{"formula": "Li6MgPb2", "sg": "P-3m1", "xc": "r²SCAN", "shear modulus [GPa]": 21, "Young's modulus [GPa]": 50}
{"formula": "AcFeO3", "sg": "Pm-3m", "xc": "r²SCAN+U", "magnetic moment [μB per atom]": 0.0}
{"formula": "Ca2O8Ti3", "sg": "C2/m, #12", "xc": "Boltzmann equation in r²SCAN", "share of the lattice thermal conductivity that is tunnelling between modes at 300 K by the Boltzmann equation in r2SCAN [%]": 25.93, "ratio of the best direction's lattice thermal conductivity to the worst's at 300 K by the Boltzmann equation in r2SCAN": 1.20, "lattice thermal conductivity in its worst direction at 300 K by the Boltzmann equation in r2SCAN [W/(m K)]": 2.77, "mean width of the phonons, as a share of their frequency, in r2SCAN at 300 K [%]": 7.1, "mean lattice thermal conductivity at 300 K by the Boltzmann equation in r2SCAN [W/(m K)]": 3.06}
{"formula": "K3Ag2", "sg": "C2/c", "xc": "r²SCAN+rVV10", "formation energy [eV per atom]": 0.1}